polar orthorhombic (Pca21) ZrO2 with Sr on 3.12% of the cation sites and Nb on 6.25% of the cation sites, stress-free, one quasi-random Zr29Nb2SrO64 cell / r²SCAN+rVV10 / average effective coordination number of Nb 6.5 / mean bond length around Nb 2.048 Å / average effective coordination number of Zr 6.7 / mean bond length around Zr 2.145 Å / average effective coordination number of Sr 6.9 / mean bond length around Sr 2.388 Å